| crystal | symmetry | method | remark | energy of mixing from K2ClI and Cs2ClI in the P4/mmm structure [meV/atom] |
|---|---|---|---|---|
| Cs₃KCl₂I₂ | No. 139 | RPBE+D3(BJ) | doubtful: it includes the strain energy of another functional's geometry | 33.08 |